We ran DFT-r2SCAN on rhombohedral Zn3InAlSe6 (R3, rhombohedral) ((0001)-plane biaxial strain: +3%, cell clamped out of plane) and found that its mean electron effective mass is 0.16 m_e. When rhombohedral SrSnZr2O6 (R3, rhombohedral) is calculated with v2-sregTM, the mean electron effective mass is 1.90 m_e. We ran rev-vdW-DF2 on orthorhombic GaB2N2As (Fmm2, orthorhombic) and found that its mean electron effective mass is 0.35 m_e. When CH3Cl (P21/c) is calculated with DFT (LDA) (remark: doubtful: the cells may differ in a second way, such as a distortion that only some of them made, so their differences needn't come from the stated change), the mean electron effective mass is 2.31 m_e. We ran DFT-r2SCAN on Al2Se3S2 (Cm) and found that its mean electron effective mass is 0.66 m_e. We ran DFT-r2SCAN on hexagonal SbCl5 (antimony pentachloride) (P63/mmc, hexagonal) and found that its mean electron effective mass is 0.56 m_e. We ran DFT (LDA) on monoclinic Cd4GeSiO8 (P2/m, monoclinic) ((010) plane strained biaxially by +0.8%) and found that its mean electron effective mass is 0.17 m_e. When CaAgTeBr (R-3m) is calculated with r2SCAN+D3(BJ), the mean electron effective mass is 0.29 m_e. We ran r2SCAN+D3(BJ) on monoclinic C6H6S6 (P21/c, monoclinic) (+1.6% uniaxial deformation along [010]) and found that its mean electron effective mass is 1.56 m_e. We ran DFT (LDA) on ilmenite zinc metastannate and found that its mean electron effective mass is 0.18 m_e. When C12H8AgN5O3 (C2) (at 3 GPa) is calculated with rVV10, the mean electron effective mass is 1.96 m_e. We ran EV93 on trigonal SrBa2As2 (P-3m1, trigonal) and found that its mean electron effective mass is 0.47 m_e. We ran LAK on orthorhombic Pb4SnSe2Te3 (Imm2, orthorhombic) and found that its mean electron effective mass is 0.22 m_e. When rhombohedral NaIF6 (R-3m, rhombohedral) is calculated with DFT-PBEsol (remark: doubtful), the mean electron effective mass is 2.88 m_e. We ran DFT-HSE06 on orthorhombic MgAlNO (Pmc21, orthorhombic) and found that its mean electron effective mass is 0.31 m_e. When monoclinic Ca5P8 (C2/m, monoclinic) ((001)-plane biaxial strain: +2%, cell clamped out of plane) is calculated with DFT-r2SCAN, the mean electron effective mass is 0.52 m_e. We ran DFT-r2SCAN on monoclinic C4H7BrINS2 (Cc, monoclinic) and found that its mean electron effective mass is 4.81 m_e. We ran DFT (LDA) on monoclinic Na2GeN2 (C2/m, monoclinic) and found that its mean electron effective mass is 0.27 m_e. When tetragonal In2YAl2N5 (I-4m2, tetragonal) is calculated with r2SCAN+rVV10, the mean electron effective mass is 0.19 m_e. When LiLa2FeO6 (R-3) (+1.5% uniaxial strain along [0001]) is calculated with DFT-HSE06 (remark: not the ground state), the mean electron effective mass is 1.60 m_e. We ran DFT-r2SCAN on BaCaPBr (R-3m) and found that its mean electron effective mass is 0.72 m_e. When trigonal Hf4SnS9Se (P3m1, trigonal) (under an applied pressure of 2 GPa) is calculated with TASK, the mean electron effective mass is 0.56 m_e. We ran rSCAN on orthorhombic PbSnS2 (Amm2, orthorhombic) ((001) plane strained biaxially by +0.5%) and found that its mean electron effective mass is 0.22 m_e. When orthorhombic Ti3Pt3Ge2Si (Imm2, orthorhombic) ((001)-plane biaxial strain: +1.6%, cell clamped out of plane) is calculated with DFT-PBEsol (remark: doubtful), the mean electron effective mass is 0.54 m_e. We ran GLLB-SC on MgCdZnSe3 (P63mc) (at 6 GPa) and found that its mean electron effective mass is 0.15 m_e. When triclinic C6H12N2O8 (P-1, triclinic) is calculated with r2SCAN+D3(BJ) (remark: doubtful), the mean electron effective mass is 5.81 m_e. We ran DFT-PBEsol on rhombohedral YSc2Ga2N5 (R3m, rhombohedral) (lattice parameters set to YSc2In2N5 values) and found that its mean electron effective mass is 0.45 m_e. When corundum-type indium oxide (-3% uniaxial deformation along [1-100]) is calculated with DFT-r2SCAN, the mean electron effective mass is 0.19 m_e. Experiment gives unstrained In2O3 (Ia-3) an electron mass of 0.3 m_e (crystalline). When monoclinic AuCl3 (gold(III) chloride) (P21/c, monoclinic) (under an applied pressure of 4 GPa) is calculated with rev-vdW-DF2 (remark: doubtful), the mean electron effective mass is 2.02 m_e. We ran DFT-HSE06 on monoclinic KTlO (C2/m, monoclinic) (-3.6% uniaxial deformation along [010]) and found that its mean electron effective mass is 0.39 m_e. When BAs (P42/mnm) (on the lattice of BP) is calculated with DFT-HSE06, the mean electron effective mass is 0.31 m_e. When monoclinic C5FeO5 (C2/c, monoclinic) (under an applied pressure of 6 GPa) is calculated with HLE17, the mean electron effective mass is 3.79 m_e.